Computed values

Cu2O(100) representing native copper oxide (bridging OH density 5.6 nm⁻²) versus a-SiO2 (OH density 4.1 nm⁻²), initial uptake of tricarbonyl(trimethylenemethane)ruthenium after the inhibitor aniline (100 Pa; a layer with a one-molecule gap in each cell wherever it stays), at 10 Pa precursor; transition-state theory on HSE06-D3(BJ)//r2SCAN+rVV10 (no better than guessing on published processes) (remark: r2SCAN+rVV10 missed its lab check on sticking probabilities; first steps on ideal surfaces, not a film's selectivity; one patch of a glass that a learned potential made; the limits are for a further step that takes 1 s or no time; the reference surface relaxed to a lower form; the slab has a lower form; this approach missed its lab check on selectivity; uptake on oxidised Cu is rough); lower limit of log10 of the uptake rate on oxidized Cu over that on SiO2 at 150 °C -19.2; lower limit of log10 of the uptake rate on oxidized Cu over that on SiO2 at 250 °C -15.6; lower limit of log10 of the uptake rate on oxidized Cu over that on SiO2 at 350 °C -13.1; upper limit of the common logarithm of the ratio of the uptake rate on oxidized copper to that on SiO2 at 150 °C -14.9; upper limit of the common logarithm of the ratio of the uptake rate on oxidized copper to that on SiO2 at 250 °C -9.8; upper limit of the common logarithm of the ratio of the uptake rate on oxidized copper to that on SiO2 at 350 °C -6.0